Relaxed structures from a DFT study of these cases:
- an O vacancy with Mg in place of Hf beside it near the interface of monoclinic HfO2(001) on amorphous SiO2
- an O vacancy near the interface of monoclinic HfO2(001) on amorphous SiO2

They can include metastable forms and reference structures, such as a clean host or a free molecule. Learned potentials proposed many of the starting structures, and made any amorphous part.

A periodic cell (Hf49MgO177Si39, charge -2), relaxed in HSE06:
266
Lattice="11.4649 0 0 0.1224 11.5557 0 0 0 26.6217" pbc="T T T"
O 10.501 1.827 0.108
O 0.513 4.084 0.06
O 2.867 8.65 0.092
O 7.937 8.833 0.105
O 3.456 11.33 0.083
O 1.167 6.736 0.211
O 6.176 4.168 0.309
O 2.771 2.307 0.504
O 9.628 5.31 0.514
O 0.581 9.314 0.517
O 7.454 0.264 0.617
Hf 5.684 11.418 0.715
O 5.44 7.043 0.758
Hf 3.536 6.797 0.981
Hf 9.992 9.023 0.993
Hf 0.781 2.24 1.236
Hf 7.766 4.494 1.27
Hf 9.117 0.796 1.423
Hf 4.743 3.211 1.409
Hf 0.127 5.594 1.603
Hf 2.408 10.11 1.563
Hf 6.819 7.991 1.694
O 1.197 0.325 1.768
O 8.321 2.691 1.813
O 3.626 4.911 1.75
O 5.876 9.744 1.895
O 10.626 7.361 2.003
O 5.476 1.453 2.354
O 10.127 10.696 2.392
O 0.912 3.785 2.542
O 7.742 6.176 2.466
O 3.29 8.37 2.562
O 10.821 1.752 2.734
O 8.617 8.674 2.724
O 6.306 4.021 2.827
O 1.692 6.282 2.807
O 3.874 10.977 2.759
O 3.561 2.872 3.223
O 10.324 5.127 3.221
O 8.142 0.565 3.283
O 1.255 9.754 3.267
O 5.886 7.593 3.489
Hf 0.218 0.017 3.667
Hf 7.153 2.304 3.713
Hf 2.629 4.635 3.712
Hf 9.498 6.985 3.736
Hf 4.843 9.368 3.759
Hf 3.977 1.066 4.043
Hf 8.665 10.31 4.127
Hf 10.865 3.364 4.173
Hf 6.324 5.702 4.202
Hf 1.774 7.946 4.152
O 1.943 0.808 4.388
O 8.862 3.051 4.502
O 4.33 5.411 4.468
O 6.659 10.025 4.473
O 11.233 7.565 4.567
O 5.869 1.338 5.026
O 10.553 10.576 5.039
O 1.316 3.661 5.084
O 8.23 5.953 5.114
O 3.65 8.28 5.15
O 11.163 1.486 5.321
O 4.386 10.753 5.327
O 6.618 3.8 5.381
O 2.08 6.099 5.401
O 8.971 8.408 5.379
O 3.602 2.061 5.889
O 10.506 4.402 5.943
O 1.368 8.986 5.909
O 8.284 11.317 5.92
O 5.968 6.621 6.046
Hf 1.599 1.754 6.293
Hf 6.28 10.971 6.327
Hf 8.49 4.068 6.364
Hf 3.934 6.389 6.393
Hf 10.865 8.637 6.374
Hf 9.91 0.432 6.732
Hf 5.316 2.775 6.739
Hf 0.784 5.077 6.807
Hf 7.706 7.383 6.83
Hf 3.12 9.684 6.767
O 2.14 11.469 7.02
O 8.976 2.249 7.122
O 4.379 4.564 7.117
O 6.756 9.159 7.137
O 11.344 6.879 7.247
O 6.21 1.068 7.646
O 10.875 10.29 7.639
O 1.658 3.364 7.675
O 4.015 7.984 7.746
O 8.58 5.667 7.758
O 0.104 1.305 7.918
O 4.793 10.527 7.894
O 7.031 3.638 7.978
O 2.455 5.928 8.026
O 9.375 8.195 8.051
O 8.836 0.094 8.517
O 4.29 2.481 8.534
O 2.004 9.327 8.489
O 11.157 4.711 8.593
O 6.693 7.061 8.683
Hf 7.893 1.877 8.916
Hf 1.121 11.165 8.915
Hf 3.341 4.25 8.985
Hf 5.674 8.826 9.014
Hf 10.253 6.516 9.092
Hf 4.671 0.608 9.319
Hf 0.146 2.877 9.376
Hf 7.131 5.222 9.433
Hf 9.41 9.859 9.402
Hf 2.484 7.602 9.46
O 2.704 0.268 9.648
O 5.131 4.94 9.821
O 7.42 9.543 9.758
O 9.611 2.453 9.858
O 0.553 7.049 9.953
O 1.996 3.251 10.232
O 11.316 10.116 10.197
O 6.627 0.852 10.251
O 4.376 7.665 10.302
O 9.001 5.349 10.363
O 5.048 10.364 10.43
O 0.439 1.04 10.515
O 7.32 3.322 10.523
O 2.876 5.587 10.669
O 9.744 7.891 10.751
O 4.342 1.597 11.079
O 2.185 8.792 11.132
O 9.026 10.919 11.149
O 11.231 3.858 11.242
Mg 2.352 1.489 11.271
O 6.79 6.177 11.49
Hf 9.2 3.628 11.574
Hf 4.782 5.959 11.606
Hf 7.042 10.364 11.62
Hf 0.2 8.233 11.728
Hf 6.101 2.184 11.783
Hf 10.839 11.542 11.825
Hf 4.133 9.318 11.888
Hf 1.544 4.554 11.986
O 5.057 3.939 12.438
Hf 8.464 7.085 12.441
O 1.496 6.815 12.617
O 7.833 8.879 12.616
O 11.114 9.813 12.701
O 9.652 1.571 12.827
O 2.538 2.917 12.753
O 7.154 0.616 12.897
O 7.654 3.023 13.021
O 4.051 7.559 13.018
O 9.367 4.941 13.077
O 5.219 10.643 13.053
O 0.768 0.508 13.183
O 10.519 7.062 13.249
O 3.289 5.259 13.328
Si 3.934 3.301 13.472
Si 8.237 1.634 13.615
O 4.831 1.77 13.573
Si 2.748 6.77 13.617
O 0.484 4.728 13.656
Si 10.613 5.541 13.933
Si 4.936 0.241 14.19
O 1.67 9.723 14.256
O 8.034 6.807 14.413
Si 0.76 11.118 14.449
O 10.709 10.817 15.016
O 3.708 11.447 14.959
O 3.849 3.496 15.054
O 2.385 7.314 15.107
O 8.14 1.621 15.25
O 6.012 0.238 15.393
O 10.428 5.316 15.546
Si 1.757 8.743 15.548
O 9.08 8.849 15.722
O 1.278 0.195 15.846
Si 8.206 7.483 15.834
O 0.249 8.635 16.108
Si 10.423 9.634 16.073
Si 6.833 1.36 16.203
Si 2.839 11.163 16.271
O 5.962 2.723 16.452
Si 4.566 3.564 16.467
O 6.755 7.814 16.451
O 2.711 9.563 16.586
O 4.741 5.139 16.79
Si 10.206 5.688 17.089
O 8.883 6.603 17.052
O 3.499 2.975 17.527
O 10.268 10.281 17.536
O 3.336 0.333 17.567
O 11.501 6.497 17.635
O 7.171 0.744 17.665
O 4.542 7.68 17.674
Si 6.051 8.286 17.797
Si 4.149 6.125 17.928
O 6.288 9.87 17.891
O 2.562 5.989 18.109
O 10.048 4.492 18.222
Si 3.041 1.7 18.376
O 1.473 1.744 18.739
Si 7.018 11.066 18.695
Si 1.143 6.324 18.783
Si 10.058 10.569 19.085
O 6.609 7.672 19.206
O 4.902 5.647 19.278
O 8.457 10.684 19.358
O 10.732 0.359 19.47
O 1.272 7.675 19.64
O 3.951 1.71 19.697
Si 10.706 4.31 19.717
O 0.644 5.123 19.747
Si 0.379 1.439 19.893
O 5.955 11.392 19.866
O 10.724 9.382 19.973
O 11.011 2.789 20.128
Si 6.085 6.408 20.058
O 7.321 5.418 20.312
Si 0.704 8.884 20.516
O 1.82 10.071 20.463
Si 4.812 0.775 20.677
O 9.752 4.861 20.906
O 1.196 0.944 21.221
O 5.809 1.718 21.516
Si 8.289 5.009 21.538
O 5.43 6.815 21.491
O 3.812 11.503 21.542
Si 2.212 11.183 21.589
O 5.2 4.194 22.008
O 7.725 3.591 22.147
O 0.544 8.444 22.068
Si 6.225 2.998 22.382
Si 5.013 5.7 22.586
O 8.259 6.204 22.653
O 1.741 10.558 23.025
O 3.524 5.834 23.127
Si 0.744 9.307 23.421
O 6.053 2.468 23.907
O 5.996 5.847 23.857
O 10.777 9.818 23.935
Si 7.387 6.625 23.976
O 7.102 8.184 24.245
O 10.131 0.695 24.332
O 11.223 2.981 24.426
O 1.706 4.654 24.375
O 8.282 10.403 24.489
O 3.53 1.442 24.592
Si 3.206 5.176 24.585
O 1.322 8.389 24.608
O 10.716 5.503 24.755
Si 9.807 10.759 24.803
Si 4.804 2.437 24.916
O 4.149 3.9 24.925
Si 0.323 4.352 25.078
Si 11.094 1.604 25.215
O 8.163 6.043 25.267
Si 7.269 9.421 25.306
O 1.132 1.063 25.65
O 3.431 6.221 25.729
O 5.946 10.213 25.722
Si 9.691 6.225 25.772
Si 2.761 1.1 25.984
O 10.146 7.73 26.002
Si 1.369 8.217 26.211
O 5.21 1.845 26.379
O 9.973 10.754 26.412

A periodic cell (Hf49MgO177Si39, charge -2), relaxed in HSE06:
266
Lattice="11.4649 0 0 0.1224 11.5557 0 0 0 26.6217" pbc="T T T"
O 10.508 1.828 0.111
O 0.522 4.084 0.059
O 2.873 8.648 0.095
O 7.94 8.834 0.103
O 3.462 11.33 0.085
O 1.165 6.739 0.201
O 6.182 4.165 0.307
O 2.779 2.306 0.504
O 9.634 5.309 0.511
O 0.586 9.317 0.517
O 7.46 0.263 0.618
Hf 5.69 11.416 0.714
O 5.442 7.036 0.766
Hf 3.536 6.793 0.986
Hf 9.998 9.022 0.991
Hf 0.789 2.236 1.237
Hf 7.773 4.49 1.267
Hf 9.124 0.793 1.423
Hf 4.749 3.207 1.406
Hf 0.133 5.592 1.598
Hf 2.415 10.108 1.563
O 3.631 4.903 1.749
Hf 6.823 7.99 1.692
O 1.206 0.324 1.771
O 8.329 2.689 1.813
O 5.877 9.741 1.892
O 10.631 7.357 1.997
O 5.481 1.449 2.352
O 10.134 10.692 2.394
O 0.918 3.782 2.542
O 7.748 6.172 2.463
O 3.298 8.368 2.563
O 10.83 1.747 2.738
O 8.623 8.671 2.72
O 6.312 4.016 2.824
O 1.704 6.279 2.795
O 3.878 10.972 2.766
O 3.564 2.865 3.223
O 10.333 5.122 3.219
O 8.151 0.563 3.283
O 1.26 9.748 3.262
O 5.897 7.592 3.491
Hf 0.225 0.011 3.67
Hf 7.16 2.3 3.711
Hf 2.63 4.627 3.71
Hf 9.505 6.981 3.729
Hf 4.852 9.364 3.762
Hf 3.98 1.062 4.045
Hf 1.781 7.94 4.144
Hf 8.674 10.306 4.126
Hf 10.871 3.358 4.175
Hf 6.329 5.696 4.196
O 1.949 0.796 4.395
O 8.868 3.044 4.503
O 4.334 5.404 4.46
O 6.667 10.033 4.465
O 11.24 7.564 4.555
O 5.875 1.331 5.025
O 10.562 10.57 5.042
O 1.32 3.65 5.088
O 8.236 5.946 5.11
O 3.654 8.273 5.146
O 11.17 1.48 5.331
O 4.396 10.746 5.337
O 6.624 3.792 5.379
O 2.082 6.087 5.394
O 8.979 8.401 5.369
O 3.608 2.052 5.889
O 10.509 4.39 5.946
O 1.373 8.983 5.897
O 8.296 11.309 5.923
O 5.971 6.607 6.039
Hf 1.605 1.741 6.303
Hf 6.292 10.972 6.326
Hf 8.495 4.057 6.366
Hf 3.937 6.372 6.383
Hf 10.872 8.63 6.366
Hf 9.926 0.423 6.741
Hf 5.325 2.763 6.736
Hf 0.785 5.062 6.812
Hf 7.718 7.362 6.812
Hf 3.115 9.674 6.763
O 2.146 11.457 7.028
O 8.983 2.241 7.127
O 4.382 4.551 7.114
O 6.755 9.14 7.107
O 11.329 6.859 7.223
O 6.221 1.065 7.644
O 10.877 10.275 7.644
O 1.669 3.35 7.682
O 4.019 7.975 7.733
O 8.586 5.654 7.757
O 0.123 1.286 7.941
O 4.817 10.512 7.917
O 7.03 3.633 7.983
O 2.46 5.93 8.018
O 9.373 8.188 8.036
O 8.833 0.084 8.516
O 4.283 2.455 8.523
O 1.993 9.286 8.464
O 11.173 4.702 8.607
O 6.692 7.048 8.657
Hf 7.914 1.876 8.918
Hf 1.138 11.139 8.938
Hf 3.333 4.233 8.986
Hf 5.672 8.817 8.957
Hf 10.257 6.503 9.078
Hf 4.665 0.624 9.337
Hf 0.205 2.86 9.423
Hf 7.107 5.22 9.443
Hf 9.395 9.841 9.385
Hf 2.505 7.58 9.463
O 2.767 0.135 9.64
O 5.107 4.913 9.85
O 7.404 9.524 9.757
O 9.637 2.441 9.868
O 0.535 7.117 9.913
O 6.636 0.843 10.25
O 2.017 3.309 10.249
O 11.274 10.118 10.205
O 4.455 7.68 10.286
O 8.977 5.383 10.378
O 0.498 1.008 10.533
O 7.341 3.315 10.518
O 5.147 10.249 10.525
O 2.84 5.655 10.634
O 9.695 7.921 10.731
O 4.362 1.616 11.073
O 2.123 8.904 11.062
O 9.006 10.957 11.148
O 11.247 3.866 11.258
O 6.734 6.169 11.482
Hf 9.223 3.627 11.579
Hf 4.705 6.007 11.591
Hf 7.08 10.48 11.609
Mg 2.421 1.045 11.664
Hf 0.123 8.306 11.693
Hf 10.709 0.035 11.834
Hf 6.107 2.221 11.774
Hf 3.776 9.714 11.916
Hf 1.589 4.549 12
Hf 8.413 7.059 12.384
O 7.577 8.81 12.441
O 5.006 3.907 12.45
O 1.433 6.969 12.577
O 11.036 9.864 12.719
O 9.626 1.669 12.784
O 2.53 2.917 12.811
O 7.196 0.676 12.873
O 7.619 3.093 13.039
O 3.946 7.867 12.965
O 9.361 4.967 13.061
O 5.369 10.572 13.079
O 3.31 5.492 13.219
O 10.453 7.111 13.208
O 0.609 0.649 13.273
Si 3.971 3.152 13.477
Si 2.714 6.971 13.541
O 4.809 1.686 13.614
Si 8.233 1.715 13.619
O 0.495 4.824 13.625
Si 10.603 5.601 13.901
Si 4.929 0.13 14.209
O 1.591 9.829 14.31
O 7.986 6.862 14.361
Si 0.736 11.248 14.53
O 3.896 3.606 14.997
O 2.321 7.399 15.067
O 10.703 10.93 15.125
O 3.825 11.194 15.103
O 8.159 1.676 15.25
O 6.065 0.251 15.361
O 10.408 5.357 15.509
Si 1.629 8.776 15.549
O 8.959 8.971 15.603
O 1.37 0.335 15.85
Si 8.162 7.559 15.772
O 0.094 8.597 16.008
Si 10.329 9.664 16.049
Si 6.84 1.381 16.186
Si 2.826 11.122 16.345
O 5.955 2.736 16.428
Si 4.566 3.586 16.438
O 6.718 7.824 16.433
O 2.488 9.562 16.695
O 4.74 5.143 16.829
Si 10.198 5.762 17.045
O 8.916 6.734 16.985
O 3.47 2.936 17.431
O 3.323 0.292 17.644
O 11.515 6.524 17.598
O 10.174 10.177 17.561
O 7.174 0.768 17.654
O 4.525 7.705 17.677
Si 6.037 8.305 17.789
Si 4.137 6.149 17.941
O 6.288 9.888 17.884
O 2.553 6.004 18.118
O 9.995 4.575 18.184
Si 3.024 1.712 18.358
O 1.455 1.779 18.712
Si 6.996 11.098 18.686
Si 1.126 6.34 18.77
Si 10.014 10.563 19.093
O 6.602 7.69 19.196
O 4.876 5.687 19.304
O 10.72 0.357 19.388
O 8.42 10.724 19.388
O 1.228 7.686 19.64
O 3.934 1.795 19.68
Si 10.664 4.335 19.667
O 0.613 5.128 19.712
Si 0.339 1.457 19.837
O 5.905 11.438 19.828
O 10.944 2.798 20.039
O 10.684 9.406 20.018
Si 6.076 6.438 20.064
O 7.306 5.438 20.308
O 1.788 10.086 20.45
Si 0.675 8.898 20.521
Si 4.774 0.826 20.649
O 9.736 4.872 20.883
O 1.133 0.963 21.182
O 3.641 0.001 21.502
O 5.783 1.738 21.506
Si 8.278 5.019 21.525
O 5.44 6.845 21.507
Si 2.168 11.216 21.56
O 5.198 4.218 22.008
O 7.717 3.598 22.131
O 0.545 8.451 22.074
Si 6.216 3.012 22.373
Si 5.015 5.721 22.591
O 8.258 6.206 22.65
O 1.714 10.594 23.005
O 3.526 5.851 23.133
Si 0.743 9.327 23.418
O 6.052 2.476 23.898
O 5.997 5.856 23.865
O 10.773 9.82 23.94
Si 7.392 6.629 23.974
O 7.112 8.188 24.243
O 10.134 0.699 24.336
O 11.231 2.981 24.426
O 1.711 4.656 24.371
O 8.281 10.414 24.493
O 3.534 1.443 24.59
Si 3.21 5.18 24.585
O 1.337 8.418 24.606
O 10.722 5.503 24.754
Si 9.807 10.765 24.806
Si 4.808 2.439 24.911
O 4.151 3.902 24.922
Si 0.329 4.353 25.076
Si 11.1 1.605 25.217
O 8.168 6.044 25.265
Si 7.272 9.424 25.305
O 1.138 1.063 25.654
O 3.433 6.219 25.734
O 5.947 10.212 25.722
Si 9.696 6.226 25.77
Si 2.768 1.099 25.984
O 10.149 7.731 25.999
Si 1.375 8.222 26.207
O 5.216 1.844 26.374
O 9.976 10.758 26.415
